First-principles data

r²SCAN gives Ca2NF (space group P-3m1) (remark: doubtful) a hole effective mass (harmonic mean over directions) of 1.405 mₑ.

PBE+D3(BJ) gives ordered InSe0.75S0.25 (space group P3m1) a hole effective mass (harmonic mean over directions) of 0.142 mₑ, a polycrystalline shear modulus in the Voigt-Reuss-Hill approximation of 15.27 GPa, an E_VRH of 38.65 GPa, a stiffness matrix element C11 of 65.20 GPa and a stiffness matrix element C12 of 22.78 GPa.

optB86b-vdW+U gives SiGe3O8 (space group C2/m) a hole effective mass (harmonic mean over directions) of 1.323 mₑ.

PBEsol predicts that PbSnHf2O6 (space group P4/mmm) (remark: doubtful) has a hole effective mass (harmonic mean over directions) of 0.419 mₑ.